{"formula": "Ga2Al2PAs3", "sg": "#42", "case": "+1.5% biaxial strain in the (001) plane, other dimensions held", "xc": "GFN1-xTB (tight binding)", "elastic strain energy [meV atom⁻¹]": 4.294, "average of the two in-plane principal stresses (tension taken as positive) [GPa]": 1.886}
{"formula": "RbIn2TlSe4", "sg": "#187", "case": "-1% biaxial strain in the (10-10) plane", "xc": "SevenNet-0 (machine-learned potential)", "elastic strain energy [meV atom⁻¹]": 0.844, "average of the two in-plane principal stresses (tension taken as positive) [GPa]": -0.470}
{"formula": "Pb3Sn3Se2Te4", "sg": "#12", "case": "+3% biaxial strain in the (010) plane, other dimensions held", "xc": "SevenNet-0 (machine-learned potential)", "elastic strain energy [meV atom⁻¹]": 15.55, "average of the two in-plane principal stresses (tension taken as positive) [GPa]": 2.279}
{"formula": "ordered Sn0.6Ge0.2Si0.2", "sg": "#160", "case": "+5.4% shear strain between [1-100] and [0001]", "xc": "DFT-LDA", "elastic strain energy [meV atom⁻¹]": 6.917, "tangential stress [GPa]": 1.406}
{"formula": "BeZnTe2", "sg": "P-4m2", "case": "+1.5% uniaxial strain along [001]", "xc": "DFT (PBEsol)", "elastic strain energy [meV atom⁻¹]": 0.915, "stress along the uniaxial loading direction (positive for tension) [GPa]": 0.894}
{"formula": "GaAlNP", "sg": "#160", "case": "+1% biaxial strain in the (0001) plane, other dimensions held", "xc": "DFT (PBEsol)", "elastic strain energy [meV atom⁻¹]": 2.242, "average of the two in-plane principal stresses (tension taken as positive) [GPa]": 2.339}
{"formula": "InGaAlN3", "sg": "#8", "case": "+1.6% biaxial strain in the (010) plane, other dimensions held", "xc": "SevenNet-0 (machine-learned potential)", "elastic strain energy [meV atom⁻¹]": 7.849, "average of the two in-plane principal stresses (tension taken as positive) [GPa]": 6.016}
{"formula": "alpha-GeTe", "sg": "R3m", "case": "+0.5% uniaxial strain along [1-100]", "xc": "MACE-MPA-0 (machine-learned potential)", "elastic strain energy [meV atom⁻¹]": 0.099, "stress along the uniaxial loading direction (positive for tension) [GPa]": 0.228}